{"compound": "La2PdCuAl4", "space_group": "Amm2", "method": "N12", "calculated band gap [eV]": 0.0}
{"compound": "GeSi8C", "space_group": "R3m", "method": "GFN1-xTB (tight binding)", "remark": "doubtful: the gap is so narrow that the bands may be crossed or inverted", "calculated band gap [eV]": 0.1}
{"compound": "AuPbAsO4", "space_group": "P-1", "method": "DD-RSH-CAM", "calculated band gap [eV]": 4.2}
{"compound": "CaAlTaO5", "space_group": "C2/c", "method": "HSE06", "calculated band gap [eV]": 5.6}
{"compound": "GaBr2I", "space_group": "C2/m", "system": "at 1 gigapascals", "method": "HSE06+D3", "calculated band gap [eV]": 3.8}
{"compound": "LaNiO2", "space_group": "P4/mmm", "system": "(100)-plane biaxial strain: -1%", "method": "LDA (VWN)", "calculated band gap [eV]": 0.0}
{"compound": "Hg4Ag3", "space_group": "I4/mmm", "method": "r2SCAN+SOC", "calculated band gap [eV]": 0.0}
{"compound": "Mg2Ge2PBi2As", "space_group": "C2", "method": "HSE06", "calculated band gap [eV]": 0.5}
{"compound": "Cu2GaAlSe4", "space_group": "I-42m", "measured": "CuAl0.5Ga0.5Se2 (alloy): band gap 2.21 eV (single crystal, 10 K, from A exciton series, wavelength-modulated reflectivity)", "method": "vdW-DF-cx", "calculated band gap [eV]": 0.2}
{"compound": "MgSc2ZrN4", "space_group": "I-42m", "method": "PBE0", "calculated band gap [eV]": 4.3}
{"compound": "dilanthanum trisulfide", "space_group": "Pnma", "measured": "La2S3 (phase not stated): band gap 3.0 eV", "method": "r2SCAN", "calculated band gap [eV]": 1.3}
{"compound": "Cd2GeSiP4", "space_group": "I-4", "method": "PBE0", "calculated band gap [eV]": 2.7}
{"compound": "wurtzite beryllium monosulfide", "system": "at 1.5 gigapascals", "measured": "BeS (F-43m) at ambient pressure: band gap 5.5 eV", "method": "HSE06", "calculated band gap [eV]": 4.6}
{"compound": "aluminium nitride", "space_group": "R3m", "system": "at 5 gigapascals", "measured": "AlN (2H, P63mc) at ambient pressure: band gap 6.2 eV (300 K)", "method": "r2SCAN0", "calculated band gap [eV]": 6.3}
{"compound": "Rh3NiGa2", "space_group": "P-3m1", "method": "vdW-DF-cx", "calculated band gap [eV]": 0.0}
{"compound": "SrGaPO", "space_group": "P3m1", "system": "in the BaGaPO lattice", "method": "PBEsol", "calculated band gap [eV]": 1.4}